Calculated properties

aminated m-HfO₂(001) (3.8 μ-NH₂ nm⁻², 3.8 μ-OH nm⁻²), N atom (in C8H25N4Sn; bonded to H, 2 C and Sn; donating an H bond to O) of reacted Sn(NMe2)4 (turned into C8H25N4Sn (with H from the slab, on Hf and N)), coverage 0.95 per nm² / r2SCAN+rVV10 (remark: the surface is metastable, as it has a lower form; other products may be lower) / bond distance R(N–H) 1.04 Å / bond distance R(N–C) 1.47 Å / bond distance R(N–Sn) 2.28 Å / hydrogen-bond distance from the donated H to the O acceptor 1.75 Å / perpendicular height above the outermost heavy atom of the adsorbate-free substrate 1.7 Å
α-quartz SiO2(0001) with 9.7 F per nm², etch step (*O)2SiF2 + Cl(g) → (*O)SiClF2 + *O• (Cl• breaking the Si-O back bond, from the Si side), 1.44 nm² cell / r2SCAN+rVV10 / zero-point energy correction to the activation barrier, relative to the adsorbed state -0.05 eV